Q: What does hybrid DFT (HSE06) give for Zr3N2 (R-3m) (at 3 GPa)?
A: The calculated electronic band gap is 0.00 eV.

Q: What does DD-RSH-CAM give for tetragonal Ga2InN4Y (I-4, #82) (ε_biax = -3.6% in the (001) plane, all other strains zero)?
A: The calculated smallest direct gap is 3.459 eV.

Task: estimate the r2SCAN-L result for tetragonal Al3Pt2TiW2 (P4mm, #99).
Answer: cell volume per atom 15.3 Å^3/atom

Q: What does MACE-MPA-0 (machine-learned potential) give for Ti6InGe (P-6m2)?
A: The elastic modulus C11 is 142.4 GPa, the elastic modulus C12 is 149.4 GPa, the elastic modulus C13 is 86.38 GPa, the elastic modulus C33 is 225.4 GPa and the elastic modulus C44 is 45.89 GPa.

Q: What does DFT (PBEsol) give for InCdBiCl6 (P312)?
A: The cell volume per atom is 30.9 Å^3/atom.

Q: What does MACE-MPA-0 (machine-learned potential) give for YRh2Sn (I4/mmm) (remark: doubtful: it relaxed to a cell whose proportions differ from the given one's by over 8%; without LO-TO splitting)?
A: The ω_max(Γ) is 180 1/cm.

Q: What does r2SCAN+rVV10 give for monoclinic Hf2NbS4Se4Ta (C2/m, #12)?
A: The cell volume per atom is 22.2 Å^3/atom.

Task: estimate the hybrid DFT (HSE06) result for MgRh2NiC (P4/mmm) (remark: without LO-TO splitting).
Answer: ω_max(Γ) 479 1/cm